First-principles data

[DFT-r2SCAN] SnNiCuAg (R3m, No. 160), at 5 gigapascals: a-axis length = 4.319 angstrom, lattice constant c = 21.68 angstrom, volumetric mass density = 9.920 g/cm3, average nearest-neighbor distance = 2.548 angstrom, minimum first-shell distance around Sn = 2.495 angstrom, longest center-to-vertex distance in the Sn coordination polyhedron = 3.161 angstrom